1. As1 La4 Sb2 Se1 (space group P2/m, No. 10): r2SCAN+rVV10 imaginary dielectric function ε_2 (interband only) at 0.5 eV 1.2, imaginary dielectric function ε_2 (interband only) at 0.75 eV 0.46, imaginary dielectric function ε_2 (interband only) at 1 eV 0.45, imaginary dielectric function ε_2 (interband only) at 1.25 eV 1.8, imaginary dielectric function ε_2 (interband only) at 1.5 eV 4.6, imaginary dielectric function ε_2 (interband only) at 2 eV 7.7
2. Hf2 Rh1 Ti1 (space group P4/mmm, No. 123): r2SCAN meta-GGA imaginary dielectric function ε_2 (interband only) at 3 eV 10, imaginary dielectric function ε_2 (interband only) at 5 eV 10
3. Fe3 Si2 Y1 (space group P6_3/mmc, No. 194): r2SCAN meta-GGA imaginary dielectric function ε_2 (interband only) at 0.5 eV 51, imaginary dielectric function ε_2 (interband only) at 0.75 eV 42, imaginary dielectric function ε_2 (interband only) at 1 eV 33, imaginary dielectric function ε_2 (interband only) at 1.25 eV 21, imaginary dielectric function ε_2 (interband only) at 1.5 eV 20, imaginary dielectric function ε_2 (interband only) at 2 eV 18
4. S1 Se1 Ta1 (space group P-3m1, No. 164): r2SCAN+rVV10 imaginary dielectric function ε_2 (interband only) at 0.5 eV 0.38, imaginary dielectric function ε_2 (interband only) at 0.75 eV 2.1, imaginary dielectric function ε_2 (interband only) at 1 eV 1.1, imaginary dielectric function ε_2 (interband only) at 1.25 eV 2.2, imaginary dielectric function ε_2 (interband only) at 1.5 eV 5.2, imaginary dielectric function ε_2 (interband only) at 2 eV 4.7
5. holmium nickel borocarbide (space group I4/mmm, No. 139): r2SCAN meta-GGA imaginary dielectric function ε_2 (interband only) at 3 eV 12, imaginary dielectric function ε_2 (interband only) at 5 eV 5.5
6. As1 Bi2 Pt6 (space group C2/m, No. 12): r2SCAN meta-GGA imaginary dielectric function ε_2 (interband only) at 0.5 eV 84, imaginary dielectric function ε_2 (interband only) at 0.75 eV 49, imaginary dielectric function ε_2 (interband only) at 1 eV 41, imaginary dielectric function ε_2 (interband only) at 1.25 eV 35, imaginary dielectric function ε_2 (interband only) at 1.5 eV 31, imaginary dielectric function ε_2 (interband only) at 2 eV 26
7. Au5 Ba1 Ca1 Si2 (space group P4/mmm, No. 123): r2SCAN meta-GGA imaginary dielectric function ε_2 (interband only) at 0.5 eV 18, imaginary dielectric function ε_2 (interband only) at 0.75 eV 18, imaginary dielectric function ε_2 (interband only) at 1 eV 18, imaginary dielectric function ε_2 (interband only) at 1.25 eV 19, imaginary dielectric function ε_2 (interband only) at 1.5 eV 24, imaginary dielectric function ε_2 (interband only) at 2 eV 12
8. Au8 Bi1 Sr2 (space group C2/m, No. 12): r2SCAN meta-GGA imaginary dielectric function ε_2 (interband only) at 3 eV 7.9, imaginary dielectric function ε_2 (interband only) at 5 eV 5.2
9. Cu1 Ir1 Mg1 Sc1 (space group F-43m, No. 216): r2SCAN meta-GGA imaginary dielectric function ε_2 (interband only) at 3 eV 11, imaginary dielectric function ε_2 (interband only) at 5 eV 12
10. URu2Si2 (space group I4/mmm): r2SCAN meta-GGA imaginary dielectric function ε_2 (interband only) at 3 eV 14, imaginary dielectric function ε_2 (interband only) at 5 eV 9.5
11. Al4 Pd1 Rh1 Sc2 (space group Amm2, No. 38): r2SCAN meta-GGA imaginary dielectric function ε_2 (interband only) at 0.5 eV 54, imaginary dielectric function ε_2 (interband only) at 0.75 eV 35, imaginary dielectric function ε_2 (interband only) at 1 eV 28, imaginary dielectric function ε_2 (interband only) at 1.25 eV 26, imaginary dielectric function ε_2 (interband only) at 1.5 eV 24, imaginary dielectric function ε_2 (interband only) at 2 eV 15
12. ZrCoPtZn (space group F-43m): r2SCAN meta-GGA imaginary dielectric function ε_2 (interband only) at 0.5 eV 66, imaginary dielectric function ε_2 (interband only) at 0.75 eV 28, imaginary dielectric function ε_2 (interband only) at 1 eV 18, imaginary dielectric function ε_2 (interband only) at 1.25 eV 17, imaginary dielectric function ε_2 (interband only) at 1.5 eV 18, imaginary dielectric function ε_2 (interband only) at 2 eV 19
13. Nb1 Se4 Ti1 (space group P2/m, No. 10): r2SCAN+rVV10 imaginary dielectric function ε_2 (interband only) at 3 eV 6.7, imaginary dielectric function ε_2 (interband only) at 5 eV 11
14. Ga4 Zr3 (space group Cmcm, No. 63): r2SCAN meta-GGA imaginary dielectric function ε_2 (interband only) at 0.5 eV 57, imaginary dielectric function ε_2 (interband only) at 0.75 eV 28, imaginary dielectric function ε_2 (interband only) at 1 eV 21, imaginary dielectric function ε_2 (interband only) at 1.25 eV 20, imaginary dielectric function ε_2 (interband only) at 1.5 eV 19, imaginary dielectric function ε_2 (interband only) at 2 eV 20
15. PtSn4-type IrSn4: r2SCAN meta-GGA imaginary dielectric function ε_2 (interband only) at 3 eV 21, imaginary dielectric function ε_2 (interband only) at 5 eV 8.6
16. Al2 Pd2 Pt1 (space group Cmc2_1, No. 36): r2SCAN meta-GGA imaginary dielectric function ε_2 (interband only) at 0.5 eV 75, imaginary dielectric function ε_2 (interband only) at 0.75 eV 46, imaginary dielectric function ε_2 (interband only) at 1 eV 30, imaginary dielectric function ε_2 (interband only) at 1.25 eV 24, imaginary dielectric function ε_2 (interband only) at 1.5 eV 22, imaginary dielectric function ε_2 (interband only) at 2 eV 16